First-principles data

With r²SCAN+rVV10, we obtain for the reaction P=O + HF → P(F)-OH of one molecule with one P=O bond in Si28B6P4O75 glass (a borophosphosilicate with Si, B and P in the atomic proportions 14:3:2) (at one 1.45 Å bond picked as typical, with the attacked P bonded to O at 1.45, O at 1.57, O at 1.57 and O at 1.58 Å, and the double bond's O to P at 1.45 Å, the 1st of 2 such, in the product) (remark: the glass is a bond-switching model) a distance from the attacked P to the double bond's O of 1.59 Å, a distance between the attacked P and the F of the molecule of 1.69 Å, a F–H distance (F from the molecule, H the transferred atom) of 2.02 Å and a distance from the double bond's O to the transferred H of 0.97 Å.

Calculations on the reaction P=O + H2O → P(OH)-OH of one molecule with one P=O bond in phosphosilicate glass with one P to eight Si (modelled as Si32P4O74) (at one 1.45 Å bond picked as typical, with the attacked P bonded to O at 1.45, O at 1.55, O at 1.55 and O at 1.59 Å, and the double bond's O to 1 P, in the product) with r²SCAN+rVV10 (remark: the glass is a bond-switching model) yield a distance from the attacked P to the double bond's O of 1.56 Å, a distance between the attacked P and the O of the molecule of 1.69 Å, an O–H distance (O from the molecule, H the transferred atom) of 2.17 Å and a distance from the double bond's O to the transferred H of 0.98 Å.